First-principles data

Compound, Symmetry, Functional, Energy relative to the R3m structure [meV/atom]
2H-SiC, P63mc, PBEsol, 2.19
zinc-blende ZnS, F-43m, Stillinger-Weber (force field), -0.01